PBE predicts that a 2D form of VS2 has an electron affinity of 5.81 eV.

LAK predicts that a 2D form of BiSb3S3Te3 (remark: doubtful) has an electron affinity of 3.86 eV.

r²SCAN gives a 2D form of Tl2O an electron affinity of 3.75 eV.

PBE gives a sheet of W2Se3S (+1% biaxial strain in its plane) an electron affinity of 3.78 eV.

PBE0 gives a 2D form of GaS (strained +3.6% along both in-plane axes) an electron affinity of 4.03 eV.

WC predicts that a 2D form of GeBi2Te4 has an electron affinity of 4.14 eV.

LAK predicts that a 2D form of HfSe2 has an electron affinity of 4.77 eV.

r²SCAN predicts that a 2D form of NbWReS6 (strained +1.2% along both in-plane axes) has an electron affinity of 4.71 eV.

PBE0@PBE predicts that a 2D form of Sb2S3 (strained +1.5% along both in-plane axes) has an electron affinity of 3.73 eV.

LDA predicts that a 2D form of GaBCO (remark: doubtful) has an electron affinity of 5.23 eV.

WC gives a 2D form of BiCl3 an electron affinity of 4.34 eV.

LAK gives a 2D form of WSSe (strained +0.8% along both in-plane axes) (remark: doubtful) an electron affinity of 3.62 eV.